With HSE06 hybrid DFT, we obtain for the (001) surface of Ca2Fe7O11 (C2/m) (ending in CaO over O and Fe, from the bulk band edges) an E_vac − E_VBM of 2.5 eV.